DFT results

Formula; Space group; System; observed; Method; Result
TiNb2Cr intermetallic; P4/mmm; -; -; DFT (r2SCAN); "density 7.361 g/cm³; mean distance to the nearest neighbour 2.714 Å; lattice constant a 3.109 Å; lattice constant c 6.669 Å; mean distance from the Nb site to its 13 nearest neighbours 2.888 Å"
Ba3SrTaNbSe9; P3m1; -; -; hybrid DFT (HSE06); "density 5.241 g/cm³; mean distance to the nearest neighbour 2.707 Å; lattice constant a 7.253 Å; lattice constant c 10.32 Å; mean distance from the Se site to its first shell of neighbours 2.588 Å"
Ga2Al2B3Sb7; I-4m2; -; -; DFT (r2SCAN); "density 5.297 g/cm³; mean distance to the nearest neighbour 2.459 Å; lattice constant a 4.048 Å; lattice constant c 41.26 Å; mean distance from the Sb site to its 4 nearest neighbours 2.508 Å"
barium gold germanide BaAuGe3; I4mm; -; -; DFT (r2SCAN); "density 8.070 g/cm³; mean distance to the nearest neighbour 2.794 Å; lattice constant a 4.689 Å; lattice constant c 10.34 Å; mean distance from Ge to its 4 nearest neighbours 2.672 Å"
PtIn6 intermetallic; P4/mmm; -; -; DFT (r2SCAN); "density 8.562 g/cm³; mean distance to the nearest neighbour 2.919 Å; lattice constant a 4.557 Å; lattice constant c 8.255 Å; mean distance from the Pt site to its 8 nearest neighbours 2.798 Å"
cesium silver iodide CsAg2I3; Immm; -; -; hybrid DFT (HSE06); "density 5.079 g/cm³; mean distance to the nearest neighbour 3.052 Å; lattice constant a 4.922 Å; lattice constant b 6.486 Å; lattice constant c 14.94 Å; mean distance from the I site to its first shell of neighbours 3.022 Å"
Na2YAgI2Br4; P1; -; -; DFT (PBEsol); "density 4.164 g/cm³; mean distance to the nearest neighbour 2.760 Å; lattice constant a 7.300 Å; lattice constant b 7.461 Å; lattice constant c 7.763 Å; mean distance from I to its nearest neighbour 2.779 Å"
W5Nb4; C2/m; -; -; DFT (r2SCAN); "density 14.26 g/cm³; mean distance to the nearest neighbour 2.762 Å; lattice constant a 10.20 Å; lattice constant b 3.212 Å; lattice constant c 9.683 Å; β of the conventional cell 108.6 °"
Ta2WRu3 intermetallic; Amm2; -; -; DFT (r2SCAN); "density 15.17 g/cm³; mean distance to the nearest neighbour 2.659 Å; lattice constant a 3.967 Å; lattice constant b 3.929 Å; lattice constant c 11.92 Å; mean distance from the Ru site to its 8 nearest neighbours 2.712 Å"
GaNbO4; F-43m; -; -; DFT (r2SCAN); "density 2.512 g/cm³; mean distance to the nearest neighbour 1.820 Å; lattice constant a 8.431 Å; mean distance from the Ga site to its 4 nearest neighbours 1.817 Å"
potassium aluminum telluride KAlTe2; I4/mcm; -; -; hybrid DFT (HSE06); "density 4.060 g/cm³; mean distance to the nearest neighbour 2.854 Å; lattice constant a 8.688 Å; lattice constant c 6.965 Å; mean distance from Al to its 4 nearest neighbours 2.645 Å"
TaMoW2; Fm-3m; -; -; DFT (r2SCAN); "density 16.47 g/cm³; mean distance to the nearest neighbour 2.763 Å; lattice constant a 6.382 Å; mean distance from the Mo site to its 8 nearest neighbours 2.763 Å"
PbO; I4/m; -; PbO (phase not stated): density = 9.3 g/cm³; DFT (r2SCAN); "density 7.768 g/cm³; mean distance to the nearest neighbour 2.222 Å; lattice constant a 10.47 Å; lattice constant c 3.484 Å; mean distance from the Pb site to its 4 nearest neighbours 2.531 Å"
hafnium titanium sulfide Hf2TiS3; P-62c; -; -; DFT (r2SCAN); "density 8.421 g/cm³; mean distance to the nearest neighbour 2.565 Å; lattice constant a 5.825 Å; lattice constant c 6.725 Å; mean distance from Ti to its 6 nearest neighbours 2.561 Å; mean distance from Hf to its 6 nearest neighbours 2.572 Å"
indium bismuth telluride In2Bi2Te5; P-3m1; -; -; r²SCAN+D3(BJ); "density 7.302 g/cm³; mean distance to the nearest neighbour 3.076 Å; lattice constant a 4.392 Å; lattice constant c 17.50 Å; mean distance from the Te site to its first shell of neighbours 3.130 Å"
Ge2SeTe; R-3m; -; -; DFT (r2SCAN); "density 6.003 g/cm³; mean distance to the nearest neighbour 2.884 Å; lattice constant a 4.102 Å; lattice constant c 40.06 Å; mean distance from the Ge site to its 6 nearest neighbours 2.899 Å"
VCr2SiC4; P3m1; -; -; DFT (r2SCAN); "density 4.597 g/cm³; mean distance to the nearest neighbour 1.896 Å; lattice constant a 3.198 Å; lattice constant c 9.425 Å; mean distance from the V site to its 4 nearest neighbours 1.935 Å"
ScZrRuFe; F-43m; -0.75% biaxial strain in the (001) plane; -; DFT (r2SCAN); "density 7.654 g/cm³; mean distance to the nearest neighbour 2.744 Å; shortest distance from Sc to its first shell of neighbours 2.744 Å; longest distance from Sc to its first shell of neighbours 2.744 Å; strain normal to the (001) plane 0.433 %"
W2NbMo intermetallic; P-1; -; -; DFT (r2SCAN); "density 14.21 g/cm³; mean distance to the nearest neighbour 2.746 Å; lattice constant a 5.289 Å; lattice constant b 5.296 Å; lattice constant c 5.538 Å; mean distance from Mo to its 8 nearest neighbours 2.760 Å"
Sn3S5Se; P3m1; -; -; r²SCAN+D3(BJ); "density 4.802 g/cm³; mean distance to the nearest neighbour 2.632 Å; lattice constant a 3.607 Å; lattice constant c 18.27 Å; mean distance from the Sn site to its 6 nearest neighbours 2.637 Å"
Zr2TeSe6; C2/m; -; -; r²SCAN+rVV10; "density 5.346 g/cm³; mean distance to the nearest neighbour 2.704 Å; lattice constant a 16.91 Å; lattice constant b 3.836 Å; lattice constant c 7.704 Å; β of the conventional cell 102.9 °"
NbPd intermetallic; Pmma; -; -; DFT (r2SCAN); "density 10.25 g/cm³; mean distance to the nearest neighbour 2.792 Å; lattice constant a 4.581 Å; lattice constant b 2.795 Å; lattice constant c 5.046 Å; mean distance from the Pd site to its 12 nearest neighbours 2.833 Å"
sodium cesium niobium oxide Na2CsNbO4; I-42m; -; -; DFT (r2SCAN); "density 3.891 g/cm³; mean distance to the nearest neighbour 2.127 Å; lattice constant a 6.008 Å; lattice constant c 7.941 Å; mean distance from the Cs site to its 8 nearest neighbours 3.101 Å"
Ge3Pb3C2; Pmm2; -; -; DFT (r2SCAN); "density 8.314 g/cm³; mean distance to the nearest neighbour 2.368 Å; lattice constant a 3.284 Å; lattice constant b 3.434 Å; lattice constant c 15.29 Å; mean distance from the Pb site to its first shell of neighbours 2.945 Å"
In4N3Sb; R3m; -; -; DFT (r2SCAN); "density 6.494 g/cm³; mean distance to the nearest neighbour 2.244 Å; lattice constant a 3.471 Å; lattice constant c 45.81 Å; mean distance from the N site to its 4 nearest neighbours 2.153 Å"
Zn2GaAl2 intermetallic; I4/mmm; -; -; DFT (r2SCAN); "density 4.806 g/cm³; mean distance to the nearest neighbour 2.585 Å; lattice constant a 3.903 Å; lattice constant c 11.54 Å; mean distance from the Ga site to its 8 nearest neighbours 3.004 Å"
zirconium molybdenum sulfide ZrMo2S8; C2/m; -; -; r²SCAN+D3(BJ); "density 3.588 g/cm³; mean distance to the nearest neighbour 2.237 Å; lattice constant a 10.90 Å; lattice constant b 7.442 Å; lattice constant c 6.177 Å; β of the conventional cell 94.64 °"
indium gallium aluminum arsenide In3GaAl3As7; R3m; -; -; DFT (r2SCAN); "density 4.802 g/cm³; mean distance to the nearest neighbour 2.501 Å; lattice constant a 4.140 Å; lattice constant c 71.25 Å; mean distance from the As site to its 4 nearest neighbours 2.540 Å"
YSc3Zn4 intermetallic; P4/mmm; -; -; DFT (r2SCAN); "density 5.160 g/cm³; mean distance to the nearest neighbour 2.906 Å; lattice constant a 4.791 Å; lattice constant c 6.804 Å; mean distance from the Zn site to its 14 nearest neighbours 3.134 Å"
MgPb2SnTe2S2; P2/m; -; -; DFT (r2SCAN); "density 6.425 g/cm³; mean distance to the nearest neighbour 2.980 Å; lattice constant a 7.524 Å; lattice constant b 4.260 Å; lattice constant c 7.552 Å; β of the conventional cell 110.6 °"
LiMgAs; F-43m; -; a = 6.181 Å (MgAgAs type); DFT (PBEsol); "density 3.027 g/cm³; mean distance to the nearest neighbour 2.664 Å; lattice constant a 6.153 Å; mean distance from the As site to its 8 nearest neighbours 2.664 Å"
PdGa2 intermetallic; I4/mcm; -; -; DFT (PBEsol); "density 8.449 g/cm³; mean distance to the nearest neighbour 2.630 Å; lattice constant a 5.987 Å; lattice constant c 5.393 Å; mean distance from the Ga site to its 15 nearest neighbours 3.023 Å"